First-principles data

The reaction SiH4(g) + Cl* → H* + SiH3Cl(g) (exchange with a surface group; the two bonds swap partners) at a surface Si atom on Cl-terminated Si(001)-(2×1) under −1.5% biaxial strain (cell cross-section 2.29 nm² parallel to the surface) was studied in r²SCAN+rVV10, where its H–Si distance for the bond formed in the reaction, in the product equals 1.49 Å.